Computed values

As3 B1 Ga2 (space group P3m1), (11-20) surface plane, 3.9 Å slab by PBE => surface energy 0.32 J/m²
Cu1 La1 O1 S1 (space group P4/nmm) by PBE => formation energy -2.04 eV atom⁻¹
Pt1 S4 Sn1 (space group P2/m), sheet, 4 ML by PBE+D3(BJ) => electron affinity χ 4.90 eV
Ge2 Si1 Sn1 (space group Pmn21), (100) surface plane, 4.1-Å-thick slab passivated with hydrogen by PBE => electron affinity χ 3.04 eV
PdNiSi2 (space group P21/m) by PBEsol => electronic DOS in a window of about ±0.2 eV centered on the Fermi energy 0.334 states/eV per atom
C1 N1 Nb1 Ta1 (space group Pm), substitutional Zr on the Nb site (site 3 of 3), 1 out of 6 by SevenNet-0 (machine-learned potential) => ΔE_sub -1.29 eV
Ge1 Pd1 Pt5 Si5 (space group P4mm), neutral vacancy on the Si sublattice (site 3 of 5), pure-element reservoirs, 48-atom supercell by r²SCAN+D3(BJ)-ATM (remark: doubtful: it includes the strain energy of another functional's geometry) => formation energy 0.61 eV
vacancy-ordered double perovskite Cs2WCl6, (110) surface plane, 3.6 Å slab by r2SCAN => electronic DOS in a window of about ±0.2 eV centered on the Fermi energy 1.741 states/eV per atom